* Ru(0001) with 1 ML of H in fcc sites, O atom (in C3H7O; bonded to C, and to 3 Ru of the surface) of reacted acetone (turned into C3H7O (with H from the slab, on Ru)), surface concentration Γ = 0.99 nm⁻²: r²SCAN ΔSCF on r²SCAN+rVV10 geometries (remark: not checked against measurements; other products may be lower) core-level O 1s binding-energy shift (relative to O bonded to C in gaseous acetone, after adding the adsorbate-free surface's work function) -1.62 eV, initial-state part of the O 1s shift (relative to O bonded to C in gaseous acetone, after adding the adsorbate-free surface's work function) 2.45 eV, final-state (screening) part of the O 1s shift (relative to O bonded to C in gaseous acetone, after adding the adsorbate-free surface's work function) -4.07 eV
* amorphous InGaZnO_x (In/Ga/Zn molar ratio 3/1/2), O atom (neighbours In at 2.12 Å (which has 4 O), In at 2.17 Å (5 O), Zn at 2.18 Å (4 O), In at 2.22 Å (5 O); 2.54 Å from the defect) at interstitial H (charge -1; as H on metal; nearest metals Zn at 1.8 Å, In at 1.8 Å, Ga at 2.3 Å, Zn at 2.6 Å and In at 3.5 Å): LAK ΔSCF on r²SCAN geometries (remark: not checked against measurements; a learned potential made the glass; usually not the lowest form at this charge; without the cell's charged background, about 0.2 eV higher per unit of positive charge) O 1s core-level shift (CLS) from the mean O binding energy in the pristine film -0.27 eV
* bare RuAl(110), O atom (bonded to C, and to Ru of the surface; one of 3 alike) of intact adsorbed tricarbonyl(1,3-cyclohexadiene)ruthenium, coverage 1.00 per nm²: r²SCAN ΔSCF on r²SCAN+rVV10 geometries (remark: not checked against measurements) core-level O 1s binding-energy shift (relative to O bonded to C in gaseous Ru(chd)(CO)3, after adding the adsorbate-free surface's work function) -3.51 eV, initial-state part of the O 1s shift (relative to O bonded to C in gaseous Ru(chd)(CO)3, after adding the adsorbate-free surface's work function) -0.48 eV, final-state (screening) part of the O 1s shift (relative to O bonded to C in gaseous Ru(chd)(CO)3, after adding the adsorbate-free surface's work function) -3.03 eV
* Mo(110)–amorphous Al2O3–Mo(110) junction with O added at an areal density of 6.2 nm⁻², O atom (bonded to 3 Al at 1.74 to 1.92 Å; 3.1 Å from the defect's centre; 3.5 Å into the amorphous Al2O3 from the electrode's outer plane) at interstitial N (1.3 Å outside the electrode's outer plane) in a stack: LAK ΔSCF on r²SCAN geometries (remark: atoms' shifts narrowly missed their lab check; one small model of the interface; the stack has a lower, rebuilt form; includes a wider rearrangement of the stack; the shift's zero is unsure by a few tenths of an eV) ΔEB(O 1s) relative to the mean EB 3 to 5.5 Å from the metal in amorphous Al2O3 without the defect -0.40 eV
* HfO2/SiO2 on Si(110), O atom (bonded to 1 H at 0.97 Å, 1 Si at 1.71 Å and 1 Hf at 2.17 Å; bonded to the added H; 1.4 Å into the amorphous SiO2 from the SiO2/HfO2 interface nearest the channel's lower face) at interstitial H (charge +1; 1.5 Å into the amorphous SiO2 from the SiO2/HfO2 interface nearest the channel's lower face) in a stack: PBEsol ΔSCF on HSE06 geometries (remark: atoms' shifts narrowly missed their lab check; one small model of the interface; a final state kept from drawing electrons into an empty level) O 1s binding energy shift with respect to the average peak position within the amorphous SiO2 on top of the channel without the defect 2.51 eV, initial-state part of the O 1s shift (relative to the mean line inside the amorphous SiO2 on the channel's upper face without the defect) 2.23 eV, final-state (screening) part of the O 1s shift (relative to the mean line inside the amorphous SiO2 on the channel's upper face without the defect) 0.28 eV
* amorphous indium gallium oxide with an atomic In:Ga ratio of 1:1, O atom (neighbours Ga at 1.90 Å (which has 4 O), Ga at 2.01 Å (5 O), Ga at 2.08 Å (6 O), In at 2.25 Å (6 O); 3.87 Å from the defect) at interstitial H (charge -1; as H on metal; nearest metals In at 1.9 Å, In at 2.3 Å, In at 2.7 Å, In at 3.2 Å and Ga at 3.4 Å): r²SCAN ΔSCF (remark: not checked against measurements; a learned potential made the glass; usually not the lowest form at this charge; without the cell's charged background, about 0.2 eV higher per unit of positive charge) O 1s core-level shift (CLS) from the mean O binding energy in the pristine film 0.19 eV
* zircon-type hafnium silicate, Zn at the Hf position, charge -2, atom: O with 1 Si at 1.61 Å, 1 Zn at 2.11 Å and 1 Hf at 2.17 Å, 2.1 Å from the defect: HSE06 ΔSCF on r²SCAN geometries (remark: such values missed their lab check) O 1s core-level binding energy shift from the defect-free crystal -1.22 eV
* amorphous InGaZnO4 of low density (4.75 g/cm³), O atom (neighbours Zn at 1.82 Å (which has 3 O), Ga at 1.84 Å (4 O), Zn at 1.94 Å (4 O); 2.92 Å from the defect) at an O vacancy holding one H (charge -1; as H on metal; the missing O was bonded to 1 Ga and 2 Zn; nearest metals Ga at 1.8 Å, Zn at 2.3 Å, Zn at 2.7 Å, In at 3.1 Å and Ga at 3.8 Å): HSE06 ΔSCF on r²SCAN geometries (remark: not checked against measurements; a learned potential made the glass; metals trap two of the electrons, and in HSE06 such forms are almost never as stable as charge +1; without the cell's charged background, about 0.2 eV higher per unit of positive charge) O 1s core-level shift (CLS) from the mean O binding energy in the pristine film -0.13 eV
* HfO2/GaAs(110), O atom (bonded to 3 Hf at 2.03 to 2.15 Å; 4.9 Å into the amorphous HfO2 from the interface) in a stack: r²SCAN ΔSCF on HSE06 geometries (remark: atoms' shifts narrowly missed their lab check; one small model of the interface) O 1s BE shift (reference: mean peak position inside the amorphous HfO2 film) -0.34 eV
* 2H-molybdenum disulfide in #194, Mo monovacancy paired with O at the S position, 2H polytype, at the measured lattice, charge -2, atom: O with 2 Mo at 1.91 to 2.00 Å, part of the defect: r²SCAN ΔSCF (remark: such values missed their lab check) O 1s core-level binding energy shift relative to substitutional O on the S site in charge state 0 -1.87 eV, initial-state contribution to the O 1s core-level shift relative to substitutional O on the S site in charge state 0 -1.67 eV, final-state contribution to the O 1s core-level shift relative to O on the S site in charge state 0 -0.20 eV
* amorphous InGaZnO_x (In/Ga/Zn molar ratio 2/1/1), O atom (of a hydroxyl; neighbours In at 2.24 Å (which has 5 O), In at 2.35 Å (6 O), In at 2.48 Å (4 O); H at 0.968 Å; 0.97 Å from the defect) at interstitial H (charge -1; as a hydroxyl; nearest metals In at 2.7 Å, In at 2.8 Å, In at 2.9 Å, Ga at 2.9 Å and Ga at 2.9 Å): r²SCAN ΔSCF (remark: a learned potential made the glass; metals trap two of the electrons, and in HSE06 such forms are almost never as stable as charge +1; includes a lasting rearrangement of the glass; without the cell's charged background, about 0.2 eV higher per unit of positive charge) O 1s core-level shift (CLS) from the mean O binding energy in the pristine film 1.54 eV
* (101) surface of α-cristobalite SiO2 with Si-CH3 groups at a coverage of 4.9 nm⁻², O atom (in CO2; bonded to C) of reacted CO2 (turned into C2H3O2 (with CH3 from the slab, on Si)), surface concentration Γ = 0.61 nm⁻²: HSE06 ΔSCF on r²SCAN+rVV10 geometries (remark: not checked against measurements; other products may be lower) O 1s core-level shift with respect to C-bound O in gaseous CO2 -4.41 eV
* SiO2 on relaxed Si0.5Ge0.5(001), O atom (bonded to 2 Si at 1.59 Å with an angle of 166°; 6.0 Å into the amorphous SiO2 from the interface) in a stack: HSE06 ΔSCF (remark: atoms' shifts narrowly missed their lab check; one small model of the interface; the alloy is an ordered stand-in) O 1s BE shift (reference: mean peak position inside the amorphous SiO2 film) -0.04 eV
* amorphous HfO2/monolayer WS2 stack, O atom (bonded to 1 H at 0.96 Å and 2 Hf at 2.12 to 2.18 Å; 1.2 Å into the amorphous HfO2 from the interface) in a stack: HSE06 ΔSCF on HSE06+D3(BJ) geometries (remark: atoms' shifts narrowly missed their lab check; one small model of the interface) O 1s BE shift (reference: mean peak position inside the amorphous HfO2 film) 1.58 eV
* W(110)/m-HfO2(010)/W(110) (+5.6 O/nm²), O atom (bonded to 2 Hf at 2.02 to 2.05 Å and 1 W at 2.05 Å; 1.9 Å into the monoclinic HfO2(010) from the electrode's outer plane) in a stack: r²SCAN ΔSCF (remark: atoms' shifts narrowly missed their lab check; one small model of the interface; the shift's zero is unsure by a few tenths of an eV) O 1s CLS vs. mean BE in m-HfO2(010) at 3–5.5 Å from the metal -0.26 eV
* amorphous indium gallium oxide with an atomic In:Ga ratio of 3:1, O atom (neighbours Ga at 1.82 Å (which has 4 O), In at 2.08 Å (5 O), In at 2.13 Å (5 O); 2.39 Å from the defect) at an O vacancy (charge +2; the missing O was bonded to 4 In; nearest metals In at 2.4 Å, In at 2.5 Å, In at 2.6 Å, In at 3.1 Å and In at 3.2 Å): HSE06 ΔSCF on r²SCAN geometries (remark: not checked against measurements; a learned potential made the glass; includes a lasting rearrangement of the glass; without the cell's charged background, about 0.2 eV higher per unit of positive charge) O 1s core-level shift (CLS) from the mean O binding energy in the pristine film 0.36 eV